Compound & Space group & Case & Theory & Result \\
\hline
Au2Se & P4/nmm, tetragonal & at a temperature of 300 K & r²SCAN+rVV10 & a-axis phonon thermal conductivity κph 1.9 W/m-K; κL,b 1.9 W/m-K; c-axis phonon thermal conductivity kph 0.60 W/m-K \\
ZnGa2Te3Se & P1, triclinic & - & r2SCAN & index of refraction (polarization at polar angle 59° from z, azimuth −49° from x) 2.869; index of refraction (polarization at polar angle 80° from z, azimuth 47° from x) 2.942; index of refraction (polarization at polar angle 33° from z, azimuth 152° from x) 2.980 \\
HgBeSe2 & I-42d, tetragonal & at a temperature of 300 K & r2SCAN & cutoff frequency for 50% of the phonon heat transport in 100 nm grains 44 cm^-1; cutoff frequency for 90% of the phonon heat transport in 100 nm grains 156 cm^-1 \\
K2SiP2 & Ibam & holes & HSE06 + spin-orbit coupling & thermoelectric power (TEP) at 600 K with doping of 1e+18 per cubic centimetre 668 μV/K; thermoelectric power (TEP) at 600 K with doping of 1e+19 per cubic centimetre 470 μV/K; thermoelectric power (TEP) at 600 K with doping of 1e+20 per cubic centimetre 276 μV/K; thermoelectric power (TEP) at 600 K with doping of 1e+21 per cubic centimetre 98 μV/K \\